Calculated properties

SrCaSi in Pnma by DD-RSH-CAM with spin-orbit coupling → calculated energy band gap 0.8 eV
Pa1 Rb1 Se3 in Pm3̄m, No. 221 by DFT-HSE06 → calculated energy band gap 1.6 eV
Ag4V2O7 in R-3 by DFT-HSE06 → calculated energy band gap 3.2 eV
Au4 Br1 I5 in P1, No. 1 by r2SCAN+rVV10 → calculated energy band gap 0.3 eV
BaZnS2 in P3121 by DD-RSH-CAM with spin-orbit coupling → calculated energy band gap 4.8 eV
Al1 Li1 O2 in P6₃mc, No. 186 by DFT-HSE06 → calculated energy band gap 8.3 eV
Ba3 Mg1 O9 Pa2 in Cm, No. 8 by TASK → calculated energy band gap 3.9 eV
Ag1 Bi1 F9 in P1, No. 1 by DFT-r2SCAN → calculated energy band gap 1.1 eV
Ga1 O4 Pb1 Rb1 in I4̄, No. 82 by DFT-HSE06 → calculated energy band gap 3.0 eV
Bi1 Br1 O2 Pd1 in Cmcm, No. 63 by DFT-HSE06 → calculated energy band gap 2.2 eV
anti-Ruddlesden–Popper Ca4As2O in I4/mmm by GW (G0W0@r2SCAN) → calculated energy band gap 2.6 eV
Al3 Ga1 V2 Zr3 in P6₃/mcm, No. 193 by DFT-r2SCAN → calculated energy band gap 0.0 eV